Calculations on orthorhombic Mg<sub>2</sub>PbSnSe<sub>4</sub> (magnesium lead tin selenide) (space group Pmm2) with r²SCAN yield a hole eff. mass (directional harmonic avg.) of 0.351 m₀.
Calculations on trigonal Sn<sub>2</sub>Si<sub>3</sub>C<sub>4</sub>Ge (space group P3m1) with PBEsol yield an average volume per atom of 14.4 Å3/atom.
Calculations on cubic Ir-Cu-Al compound Ir<sub>2</sub>CuAl (space group Fm-3m) with LDA (remark: without LO-TO splitting) yield a maximum zone-center phonon frequency (no LO-TO splitting) of 333 1/cm.
With PET-OMat-S (machine-learned potential), we obtain for trigonal Pd-Ni-In compound PdNiIn<sub>3</sub> (space group P3m1) an incompressibility of 89 GPa.
Calculations on orthorhombic GaIn<sub>2</sub>P<sub>3</sub> (gallium indium phosphide) (space group Imm2) with PET-MAD-S 1.6 (machine-learned potential) yield an E<sub>form</sub> of -0.41 eV atom⁻¹.
With LDA, we obtain for monoclinic Cu<sub>4</sub>AlGaS<sub>6</sub> (copper aluminum gallium sulfide) (space group Cm) (+2.4% biaxial strain in the (001) plane) a density of states within about 0.4 eV of the Fermi energy of 0.530 states/eV per atom.
With r²SCAN, we obtain for Na2GeMoN4 (space group I-4) a hole eff. mass (directional harmonic avg.) of 1.968 m₀.
With MACE-MPA-0 (machine-learned potential), we obtain for tetragonal Cr<sub>8</sub>Al<sub>3</sub>B (chromium aluminum boride) (space group P422) an average volume per atom of 12.3 Å3/atom.
Calculations on triclinic K<sub>3</sub>RbSnGeAs<sub>4</sub> (space group P1) with r²SCAN yield a hole eff. mass (directional harmonic avg.) of 1.208 m₀, a max. Γ phonon freq. (computed cell) of 251.2 1/cm and an alloy formation enthalpy from the Cm parent compounds K<sub>3</sub>RbGe<sub>2</sub>As<sub>4</sub> and K<sub>3</sub>RbSn<sub>2</sub>As<sub>4</sub> of 4.979 meV per atom.
With MACE-MPA-0 (machine-learned potential), we obtain for orthorhombic Ca-Sn compound CaSn<sub>2</sub> (space group Cmcm) an incompressibility of 32 GPa.
Calculations on tetragonal Zr-Sc-Au compound ZrSc<sub>3</sub>Au<sub>4</sub> (space group I4mm) with HSE06 yield a density of states within about 0.4 eV of the Fermi energy of 0.773 states/eV per atom and a max. Γ phonon freq. (computed cell) of 225.8 1/cm.
With MACE-MPA-0 (machine-learned potential), we obtain for cubic Rb<sub>2</sub>NbMnF<sub>6</sub> (rubidium niobium manganese fluoride) (space group Fm-3m) a Hill-averaged shear modulus G<sub>H</sub> of 19.59 GPa, a Young's modulus (Voigt–Reuss–Hill average) of 53.91 GPa, an elastic stiffness c11 of 107.6 GPa, an elastic stiffness c12 of 54.76 GPa, an elastic stiffness c44 of 16.01 GPa and a Poisson's ratio (Voigt–Reuss–Hill average) of 0.376.